clean aluminum (111) surface, ordered monolayer of the carboxylic acid C7H5F9O2 (R-COOH → RCOO* + ½ H2, R = 1H,1H,2H,2H-perfluorohexyl), molecules packed at 2.42 per nm², 1 to a cell / r2SCAN+rVV10 on rev-vdW-DF2 geometries (remark: not checked against measurements) / surface work function prior to functionalisation: 4.16 eV
Pd in place of one Rh atom 1.2 Å below the Rh(110) surface / BEEF-vdW on rescaled rev-vdW-DF2 geometries (remark: the same calculation in rev-vdW-DF2 missed its lab check on pure metals) / E_sub (Pd replacing Rh, solid Pd and Rh as references): 0.21 eV / segregation energy ΔE_seg referenced to a like site 5.2 Å beneath the surface (negative values favour this site): -0.09 eV
hydroxylated wurtzite ZnO(0001) (5.6 bridging OH/nm²), N atom (in C4H12GaN2; bonded to 2 C and Ga, and to Zn of the surface) of the adsorbed product of the step O-H* + Ga(NMe2)3 → O-Ga(NMe2)2* + HNMe2, at a coverage of 0.92/nm² / r2SCAN+rVV10 (remark: the slab has an unscreened polarization field; the product may have lower forms) / shortest N–C bond: 1.46 angstrom / longest N–C bond length: 1.47 angstrom / length of the N–Ga bond: 2.00 angstrom / N–Zn bond length to the surface: 2.03 angstrom / z − z(top heavy atom of the adsorbate-free surface): 0.9 angstrom
amorphous oxide of In and Zn in the atomic ratio 1:5, Zn atom (bonded to 4 O at 1.94 to 2.08 Å), defect-free, melt-quenched sample 3 / r2SCAN (remark: such values missed their lab check; a learned potential made the glass) / ⁶⁷Zn quadrupole coupling C_Q (eQV_zz/h): 23.3 MHz / electric-field-gradient (EFG) asymmetry η: 0.48